rhombohedral Al4NiPtRu2 (space group #166), (11-20) facet, 6.3 Å thick film / DFT-r2SCAN / workfunction 4.92 eV
Hf2Si, (100)-oriented film, ca. 10 Å thick / DFT-PBEsol / density of states within about 0.2 eV of the Fermi energy 0.703 states/eV per atom
tetragonal TiS2 (space group #87) / DFT (LDA) / calculated largest gap near EF 0.207 eV / calculated HOMO-LUMO gap 0.207 eV; vs expt.: TiS2 (C6, P-3m1): optical gap 0.7 eV (298 K, Ti1+xS2, x near 0)
orthorhombic VBaS3, (010) facet, 11.4 Å thick film / DFT-r2SCAN (remark: doubtful: this method may have relaxed the cell to another structure than the given one) / net magnetic moment μ 0.20 μ_B/atom
tetragonal CaSrO2 (space group #123), (110) facet, 17.4 Å thick film / r2SCAN+D3(BJ)-ATM / electron affinity (EA) 0.74 eV
Cd3ZnSSe3 (space group P3m1), As substituting for Se (site 2 of 3), 1 in 12 / DFT-r2SCAN / length of lattice vector a 4.169 Å / cell length c 14.00 Å / average of the 4 shortest interatomic distances from the doping site 2.586 Å / change in cell volume per atom -0.366 %
RbSb2Se4 (space group P-1), (001) surface, 9.3 Å film / DFT-PBEsol / electron affinity (EA) 3.40 eV
tetragonal NbYAsO (space group #129), neutral missing arsenic atom (v_As), 32 atoms/cell / DFT-r2SCAN / density of states within about 0.4 eV of the Fermi energy 0.375 states/eV per atom
BaZnBiSb (space group I4/mmm) / DFT-PBEsol / B0 40 GPa
NiAs-type NiPo, (10-10) facet, 10.8 Å thick film / DFT-PBEsol / calculated bandgap 0.00 eV
monoclinic Hf2S3Se (space group #6), two-dimensional crystal, 3-layer / r2SCAN+D3(BJ) / electron affinity (EA) 5.16 eV
K2PdS2 (space group Cmc21), (010) surface, 22.9 Å film / DFT (LDA) (remark: doubtful: it includes the strain energy of another functional's geometry) / surface formation energy 0.58 J/m²
tetragonal Al5CuNi2Ti2 (space group #127), (100) facet, 13.0 Å thick film / DFT-HSE06 (remark: doubtful: it includes the strain energy of another functional's geometry) / surface formation energy 2.03 J/m²
trigonal Hf3S4Se2 (space group #157), two-dimensional crystal, 4-layer / rev-vdW-DF2 (remark: doubtful) / electron affinity (EA) 5.49 eV
tetragonal PtTi2Si2 (space group #127), neutral titanium on the platinum site (Ti_Pt), 30 atoms/cell / DFT-r2SCAN / mean outward displacement of first-shell atoms from the defect site 0.001 Å / maximum host-atom displacement 0.058 Å
stannite HgCu2SiTe4 (space group #121) / PBE0-1/3+SOC / calculated largest gap near EF 1.807 eV / calculated HOMO-LUMO gap 1.807 eV
trigonal GaIn2La3 (space group #164), (10-10) facet, 4.7 Å thick film / TM (remark: doubtful: it includes the strain energy of another functional's geometry) / surface formation energy 1.09 J/m²
hexagonal AlTa4C3 (space group #194) / vdW-DF3-opt2 / density of states within about 0.4 eV of the Fermi energy 0.311 states/eV per atom
ferroelectric TaLiO3 (space group #161), gallium-on-tantalum substitution (Ga_Ta), 12.5% Ga doping / DFT-PBEsol / calculated largest gap near EF 3.366 eV / calculated HOMO-LUMO gap 0.236 eV; vs expt.: undoped TaLiO3 (R3c): band gap 4.7 eV
wurtzstannite HgCu2GeS4, cadmium-on-mercury substitution (Cd_Hg), substituted fraction x = 1/4 / DFT-r2SCAN / length of lattice vector a 7.703 Å / b-axis length 6.542 Å / cell length c 6.310 Å / average of the 4 shortest interatomic distances from the doping site 2.552 Å / change in cell volume per atom -0.137 %
trigonal AgRbSiF6 (space group #149), neutral helium at an interstitial site (He_i), 27-atom cell, chemical potentials of the pure elements / DFT-PBEsol / formation energy 0.05 eV
orthorhombic VMoSr4O8 (space group #65), neutral missing strontium atom (Va_Sr) (site 2 of 2), 28-atom cell, chemical potentials of the pure elements / DFT-PBEsol (remark: doubtful) / formation energy 3.57 eV
monoclinic BaN3Cl (space group #11), carbon-on-nitrogen substitution (C_N) (3-fold site), substituted fraction x = 1/18 / DFT-r2SCAN / total spin moment per cell 1 μB / largest single-site spin moment (m_max) 0.288 μB
monoclinic GaLa2N3 (space group #15), (001) facet, 11.9 Å thick film / HISS / ionization potential (IP) 4.73 eV